| Formula | Space group | System | Theory | Result | measured |
|---|---|---|---|---|---|
| strontium lead zirconium oxide SrPbZr2O6 | No. 121 | - | r2SCAN | a 5.788 Å; lattice parameter c 8.376 Å; ρ_calc 6.786 g/cm3; mean distance to the closest neighbouring atom 2.202 Å | - |
| hafnium zirconium sulfide Hf2ZrS6 | - | isolated sheet | PBEsol | a 3.610 Å; unit-cell edge length b 18.75 Å; mean distance to the closest neighbouring atom 2.533 Å; vertical height h between the lowest and highest atoms 2.902 Å | - |
| tantalum niobium carbide TaNbC2 | No. 174 | - | r2SCAN | a 5.299 Å; lattice parameter c 6.012 Å; ρ_calc 10.15 g/cm3; mean distance to the closest neighbouring atom 2.165 Å | - |
| EuCo9Au4 intermetallic | No. 140 | - | PBE+U | a 8.417 Å; lattice parameter c 11.91 Å | - |
| zirconium titanium nitride ZrTi3N4 | No. 65 | +1% uniaxial strain along [100] | r2SCAN | a 6.215 Å; unit-cell edge length b 12.24 Å; lattice parameter c 4.339 Å; ρ_calc 5.851 g/cm3; mean distance to the closest neighbouring atom 2.142 Å; shortest center-to-vertex distance in the Zr coordination polyhedron 2.170 Å | - |
| TiNbCo4 | Pmma | +1.6% biaxial strain in the (010) plane | PBEsol | a 4.743 Å; unit-cell edge length b 4.614 Å; lattice parameter c 6.708 Å; ρ_calc 8.519 g/cm3; mean distance to the closest neighbouring atom 2.459 Å; longest Nb–neighbour distance in the first coordination sphere 2.928 Å | - |
| SnGeSi2O8 | No. 5 | +1.2% biaxial strain in the (001) plane | PBEsol | a 7.222 Å; unit-cell edge length b 7.207 Å; lattice parameter c 7.230 Å; ρ_calc 3.314 g/cm3; mean distance to the closest neighbouring atom 1.668 Å; shortest center-to-vertex distance in the Ge coordination polyhedron 1.742 Å | - |
| w-BN | P63mc | -1% uniaxial strain along [0001] | PBEsol | a 2.544 Å; lattice parameter c 4.163 Å; ρ_calc 3.532 g/cm3; mean distance to the closest neighbouring atom 1.559 Å; shortest center-to-vertex distance in the N coordination polyhedron 1.559 Å; longest N–neighbour distance in the first coordination sphere 1.560 Å | unstrained BN (wurtzite, P63mc): a = 2.55 Å (300 K), density 3.47 g/cm³ (calculated from X-ray data) |
| GeSi4 | No. 74 | - | PBE | a 3.904 Å; unit-cell edge length b 3.904 Å; lattice parameter c 27.57 Å; ρ_calc 2.925 g/cm3; mean distance to the closest neighbouring atom 2.381 Å | - |
| VCr3B3C | No. 38 | -1.6% biaxial strain in the (001) plane | PBEsol | a 5.673 Å; unit-cell edge length b 2.887 Å; lattice parameter c 7.814 Å; ρ_calc 6.523 g/cm3; mean distance to the closest neighbouring atom 1.914 Å; shortest center-to-vertex distance in the V coordination polyhedron 2.140 Å | - |
| Tm2Ni3B2C4 | No. 65 | - | PBE | a 7.428 Å; unit-cell edge length b 8.050 Å; lattice parameter c 3.533 Å | - |
| Sb2Se3 | - | sheet, +1% uniaxial strain along a shortest lattice vector | PBEsol | a 4.011 Å; unit-cell edge length b 9.895 Å; mean distance to the closest neighbouring atom 2.695 Å; vertical height h between the lowest and highest atoms 6.015 Å; shortest center-to-vertex distance in the Sb coordination polyhedron 2.617 Å; longest Sb–neighbour distance in the first coordination sphere 2.988 Å | - |
| potassium lanthanum ruthenium oxide KLaRu2O6 | No. 123 | - | PBE | a 4.005 Å; lattice parameter c 7.733 Å; ρ_calc 6.375 g/cm3; mean distance to the closest neighbouring atom 2.118 Å; shortest center-to-vertex distance in the O coordination polyhedron 1.881 Å; longest O–neighbour distance in the first coordination sphere 2.022 Å | - |
| lithium titanium tungsten fluoride Li2TiWF12 | No. 166 | +1.5% biaxial strain in the (0001) plane | PBE+D3(BJ) | a 5.818 Å; lattice parameter c 26.57 Å; ρ_calc 3.029 g/cm3; mean distance to the closest neighbouring atom 1.849 Å; shortest center-to-vertex distance in the F coordination polyhedron 1.831 Å; longest F–neighbour distance in the first coordination sphere 1.889 Å | - |
| indium gallium nitride In5GaN6 | No. 25 | +3% biaxial strain in the (001) plane | PBE | a 3.608 Å; unit-cell edge length b 10.88 Å; lattice parameter c 4.769 Å; ρ_calc 6.459 g/cm3; mean distance to the closest neighbouring atom 2.127 Å; shortest center-to-vertex distance in the N coordination polyhedron 1.991 Å | - |
| KNaGeAs2 | No. 46 | -1.5% biaxial strain in the (001) plane | PBE | a 6.550 Å; unit-cell edge length b 6.698 Å; lattice parameter c 13.10 Å; ρ_calc 3.289 g/cm3; mean distance to the closest neighbouring atom 2.782 Å; shortest center-to-vertex distance in the As coordination polyhedron 2.477 Å | - |